According to r²SCAN, CaHf₂Ni₉ (R3̄m, #166) has a mean Bader basin volume V_Bader of Ca of 11.8 Å3, a mean Bader basin volume V_Bader of Hf of 13.7 Å3 and a mean Bader basin volume V_Bader of Ni of 13.3 Å3.
According to r2SCAN+rVV10, Np-237 Moessbauer spectrometry of Tl₃LaNp₂Te₆ (C2/m, #12) has a neptunium isomer shift referenced to NpAl₂ of 23 mm/s.
At the r²SCAN level, Ca₂Zn₃InGa₄ (P4̄m2, #115) shows an interband part of Im ε(ω) at a photon energy of 3 eV of 21 and an interband part of Im ε(ω) at a photon energy of 5 eV of 5.4.
At the r²SCAN level, EuPt₂InSi (P4/nmm, #129) shows a n(In 5s) per atom summed over filled states of 1.1, a barycentre of the filled part of the In 5s band referenced to the Fermi energy of -6.01 eV, a n(In 5p) per atom summed over filled states of 2.1, a barycentre of the filled part of the In 5p band referenced to the Fermi energy of -3.45 eV, a n(Si 3p) per atom summed over filled states of 2.7 and a barycentre of the filled part of the Si 3p band referenced to the Fermi energy of -4.24 eV.
At the r²SCAN level, YScZr2As4 (P2/m) shows a plasma energy of 4.55 eV, a root mean square (RMS) electron velocity on the Fermi surface of 6.17 ×10⁵ m/s, a product of resistivity and mean free path of 15.6 ×10⁻¹⁶ Ω m², a ħω_p,min of 4.23 eV, a Drude plasma energy (maximum over directions) of 4.77 eV and a product of bulk resistivity and mean free path (ρ0λ) along the optimal axis of 14.4 ×10⁻¹⁶ Ω m².
At the r2SCAN+rVV10 level, CeBiOS2 (P4/nmm) shows a Ce 5d projected DOS at the Fermi level (states/eV per Ce atom) of 0.046, a Ce 4f projected DOS at the Fermi level (states/eV per Ce atom) of 3.01, a Bi 6s projected DOS at the Fermi level (states/eV per Bi atom) of 0.006, a Bi 6p projected DOS at the Fermi level (states/eV per Bi atom) of 0.41, an O 2p projected DOS at the Fermi level (states/eV per O atom) of 0.037 and a S 3p projected DOS at the Fermi level (states/eV per S atom) of 0.032.
At the r²SCAN level, Ba₂Zn₄Al₃Sn (P4̄m2, #115) shows an interband part of Im ε(ω) at a photon energy of 3 eV of 14 and an interband part of Im ε(ω) at a photon energy of 5 eV of 5.0.
According to r2SCAN + SOC, Ba₂ZnP₂ (Ibam, #72) has a valence-band spin-splitting energy of 0.00 meV, an α (VB spin splitting) of 0.00 eV Å, a spin-orbit-induced spin splitting in the conduction band of 0.00 meV and a spin-splitting strength α in the conduction band of 0.00 eV Å.
According to r²SCAN, Zr₃AlN (Cmcm, #63) has a plasma energy of 3.70 eV, a root mean square (RMS) electron velocity on the Fermi surface of 4.23 ×10⁵ m/s, a product of resistivity and mean free path of 16.0 ×10⁻¹⁶ Ω m², a ħω_p,min of 1.79 eV, a Drude plasma energy (maximum over directions) of 5.33 eV and a product of bulk resistivity and mean free path (ρ0λ) along the optimal axis of 8.43 ×10⁻¹⁶ Ω m².
At the r²SCAN level, CaZr(AsO₄)₂ (C2/m, #12) shows a first-neighbor distance r(As–O) of 1.64 Å, a first-neighbor distance r(Zr–O) of 2.04 Å and a first-neighbor distance r(Ca–O) of 2.32 Å.
At the r2SCAN+U shifted to the HSE06 gap level, BiCoF5 (C2/c) shows a n∞ of 1.64, a high-frequency dielectric constant of 2.69, a refractive index at 589 nm of 1.66, an optical birefringence (λ → ∞) of 0.033, a birefringence at a wavelength of 589 nm of 0.037 and an Abbe number Vd of 38.
At the r2SCAN+rVV10 level, LiY₅Se₈ (F4̄3m, #216) shows an atomic volume of 28.8 Å^3/atom.
At the r²SCAN level, Y6IrGe2 (P-62m) shows a plasma energy of 1.92 eV, a root mean square (RMS) electron velocity on the Fermi surface of 2.47 ×10⁵ m/s, a product of resistivity and mean free path of 36.0 ×10⁻¹⁶ Ω m², a ħω_p,min of 1.67 eV, a Drude plasma energy (maximum over directions) of 2.35 eV and a product of bulk resistivity and mean free path (ρ0λ) along the optimal axis of 25.4 ×10⁻¹⁶ Ω m².
At the r²SCAN level, In₂(TeO₃)₃ (Pnma, #62) shows an atomic volume of 14.6 Å^3/atom.
At the r2SCAN+rVV10 level, Na₄Ce₃MnSe₈ (R3̄m, #166) shows a Ce local moment of 0.74 μ_B and a Mn local moment of 4.51 μ_B.
At the r²SCAN level, Mg₁₄CuSb (P6̄m2, #187) shows a bare intraband plasma frequency ħω_p of 4.51 eV, a smallest eigenvalue of the unscreened plasma frequency tensor of 4.16 eV, a lowest plasmon energy of 11.62 eV, a plasmonic figure of merit −ε′/ε″ at 633 nm of 1.6, a solar energy absorption of an opaque layer of 17 % and a T_vis of a 10 nm film of 19 %.